Compound & Symmetry & Functional & r.m.s. amplitude of vibration of copper parallel to the a axis at 298 K [Å] & rms vibrational amplitude of Cu in the b direction at 298 K [Å] & rms displacement of Cu along c at 298 K [Å] & r.m.s. amplitude of vibration of boron parallel to the a axis at 298 K [Å] & rms vibrational amplitude of B in the b direction at 298 K [Å] & rms displacement of B along c at 298 K [Å] \\
\hline
BCuSSe & #24 & r2SCAN meta-GGA & 0.107 & 0.094 & 0.103 & 0.079 & 0.079 & 0.079 \\